Computed values

| formula | space group | system | theory | remark | result |
|---|---|---|---|---|---|
| tetragonal TiAlN<sub>2</sub> | I4<sub>1</sub>/amd | phosphorus trapped by the aluminum vacancy | r2SCAN | not checked against measurements; the small cell strains the interstitial, raising its energy; the lone vacancy reconstructs, with one Ti atom moved from its own site to a site of Al | log₁₀ c<sub>v</sub> for 50% P trapping at 100 °C (c<sub>v</sub> in vacancies per host atom) -49.4; log₁₀ c<sub>v</sub> for 50% P trapping at 400 °C (c<sub>v</sub> in vacancies per host atom) -27.6; log₁₀ c<sub>v</sub> for 50% P trapping at 800 °C (c<sub>v</sub> in vacancies per host atom) -17.4 |
| tetragonal Zn<sub>2</sub>SnO<sub>4</sub> | P4<sub>1</sub>22 | beryllium substituting for zinc, 4a site, CN = 6 (O), d<sub>avg</sub> = 2.13 Å | DD-RSH-CAM | - | 300 K emission peak width (FWHM) for capture of a CBM electron by the +1 charge state 0.72 eV |
| Cl loss from SiH<sub>2</sub>Cl<sub>2</sub>* to give SiH<sub>2</sub>Cl* and Cl* on the Si-terminated (111) facet of NiSi<sub>2</sub> already carrying 15.6 Ni adatoms per nm² | - | 1.15 nm² surface supercell | harmonic transition-state theory on optB88-vdW//rev-vdW-DF2 | the same calculation in rev-vdW-DF2 missed its lab check on clean surfaces' barriers; an adsorbed state may be short-lived; it may split as it lands | base-10 logarithm of the forward reaction rate constant in s⁻¹ at 200 °C 9.3; base-10 logarithm of the forward reaction rate constant in s⁻¹ at 300 °C 9.9; base-10 logarithm of the forward reaction rate constant in s⁻¹ at 400 °C 10.3 |
| bare (010) β-Ga<sub>2</sub>O<sub>3</sub> | - | C atom (in C4H10Ga; bonded to 2 H, C and Ga; C-C 1.53 Å, C-Ga 1.96 Å) of reacted GaEt3 (split into C4H10Ga (on O) and C2H5 (on Ga)), θ = 0.73 nm⁻² | r²SCAN on r²SCAN+rVV10 geometries | the surface is metastable, as it has a lower form; other products may be lower | ground-state Bader charge of C -0.39 e; net Bader charge of the core-ionized carbon atom, core-hole charge included -1.19 e; adsorbate's uptake of Bader electrons in response to core ionisation (overstates the charge transfer) 0.16 |
| amorphous Ga-Zn mixed oxide with a molar Ga-to-Zn ratio of 5:1 | - | Ga atom (neighbours O at 1.80, 1.81 and 1.87 Å; H at 1.67 Å; nearest metal Ga at 2.76 Å; 1.67 Å from the defect) at an O vacancy holding one H (charge +1; as H on metal; the missing O was bonded to 3 Ga; nearest metals Ga at 1.7 Å, Ga at 1.8 Å, Ga at 2.6 Å, Ga at 3.3 Å and Ga at 3.4 Å) | HSE06 ΔSCF on r²SCAN geometries | not checked against measurements; a learned potential made the glass; includes a lasting rearrangement of the glass; without the cell's charged background, about 0.2 eV higher per unit of positive charge | Ga 2p core-level shift (CLS) from the mean Ga binding energy in the pristine film 0.71 eV |
| wurtzite GaN | P63mc | P on N's site next to a vacancy of Ga, net spin 0 μB at charge -1 and 1 μB at charge -2 | DD-r²SCAN | the same atoms are lower as another defect; a lower electronic state was found; such barriers missed their lab check, and real ones can be far lower | classical electron capture barrier at charge -1 from the configuration coordinate diagram 0.00 eV; Marcus activation energy for electron capture by the defect in charge state -1 0.01 eV |
| cubic C | Fd-3m | substitutional tin dopant next to the carbon self-interstitial, charge -2, Cs symmetry, local vibrational mode: the 5th highest of 6 found about its light atoms, mostly of atoms other than the defect's C | r2SCAN | the defect has a further local mode, which wasn't calculated | modal KE fraction (nearby C, maximum of 3 values) 0.16; mode kinetic energy fraction on the 2nd-largest contributor of 3 nearby C atoms 0.15; fraction of the mode's kinetic energy on one C atom 1.38 Å from the defect C atom 0.14; fraction of the mode's kinetic energy on one C atom 1.32 Å from the defect C atom 0.08; fraction of the mode's kinetic energy on one C atom 1.37 Å from the defect C atom 0.07; fractional contribution of the defect's carbon atom to the kinetic energy of the mode 0.03 |
| surface-hydroxylated anatase TiO<sub>2</sub>(001) (4.7 OH_t/nm²) | - | C atom (bonded to 2 H, C and Si) of intact adsorbed Si(nPr)(OMe)3, θ = 0.78 nm⁻² | PBEsol ΔSCF on r²SCAN+rVV10 geometries | not checked against measurements; the real surface's full reconstruction is left out | core-level C 1s binding-energy shift (relative to C bonded to 2 H, C and Si in gaseous Si(nPr)(OMe)3) -0.36 eV |
| Mn/Au(100) (single adatom) | - | - | transition-state theory on PBEsol with r²SCAN+rVV10's prefactor | the same calculation in r2SCAN+rVV10 missed its lab check on barriers; the prefactor is assumed, and may be tenfold off | exchange rate per path with a surface atom at 25 °C 1.3e+08 s⁻¹; exchange rate per path with a surface atom at 100 °C 1e+09 s⁻¹; exchange rate per path with a surface atom at 250 °C 1.1e+10 s⁻¹; exchange rate per path with a surface atom at 400 °C 4.2e+10 s⁻¹ |
| formation of TiSi<sub>2</sub>(s) + 9 TiCl<sub>4</sub>(g) + 10 SiF<sub>4</sub>(g) + 6 H<sub>2</sub>(g) from 10 TiF<sub>4</sub>(g) + 12 SiHCl<sub>3</sub>(g) | - | - | ωB97M(2) with measured sublimation enthalpies and rev-vdW-DF2's formation energy of the solid | the same calculation in ωB97M-V missed its lab check | reaction enthalpy at 298 K -12.51 eV |
| elementary step Mo(NH<sub>3</sub>)P(PF<sub>3</sub>)<sub>4</sub>* → Mo(NH<sub>3</sub>)(PF<sub>3</sub>)<sub>4</sub>* + P* on β-Mo<sub>2</sub>N(001) (Mo/N termination) | - | - | optB88-vdW//rev-vdW-DF2 | the same calculation in rev-vdW-DF2 missed its lab check | activation barrier relative to the adsorbed reactant 0.81 eV |
| orthorhombic Al<sub>6</sub>Re | Cmcm | 0.2 at% Al above stoichiometry | RPBE + dilute-defect thermodynamics | the same calculation in r2SCAN missed its lab check on diffusion in compounds; a lower path may exist | effective diffusion activation energy E<sub>a</sub> at 300 °C, Re self-interstitial mechanism, a direction, sum of formation and migration energies 4.88 eV |
| 3C-GaP | - | phosphorus vacancy next to a hydrogen interstitial, charge -1, spin 1/2, about Cs symmetry, nucleus: Ga with 1 H at 2.29 Å and 3 P at 2.39 to 2.40 Å, with the most spin | r²SCAN on HSE06 geometries | the isotropic part lacks core polarization; in a test radical the isotropic part was over 25% off the all-electron value | ⁶⁹Ga isotropic hyperfine coupling 2301 MHz; dipolar hyperfine coupling T(⁶⁹Ga) (A∥ = A<sub>iso</sub> + 2T) 73.8 MHz |
| cubic ordered Ga<sub>0.75</sub>Al<sub>0.25</sub>P | P-43m | platinum interstitial, ordered alloy | r2SCAN | - | r<sub>min</sub>(Pt–P), charge state q = +2 2.17 Å; r<sub>min</sub>(Pt–P), charge state q = +1 2.25 Å; r<sub>min</sub>(Pt–P), charge state q = 0 2.34 Å |
| cubic Y<sub>2</sub>O<sub>3</sub> | - | aluminum substituting for yttrium next to the oxygen self-interstitial, charge -2, on the Y site with 6 O at 2.25 to 2.33 Å, atom: Y with 7 O at 2.22 to 2.52 Å, 2.2 Å from the defect | PBEsol ΔSCF on r²SCAN geometries | such values missed their lab check, which had only other elements | Y 3d binding energy shift with respect to the corresponding site in the pristine bulk -0.47 eV; Y 3d XPS chemical shift vs. the mean of all yttrium sites in the defect-free crystal -0.49 eV |
| gas-phase protolysis TiCp(OH)Cl2 + H2O → TiCp(OH)2Cl + HCl | - | - | r²SCAN-D4//ωB97X-D3(BJ) | the same calculation in ωB97M-V missed its lab check on transition metals' reaction enthalpies | Δ<sub>r</sub>H(298 K) 30.7 kJ mol⁻¹ |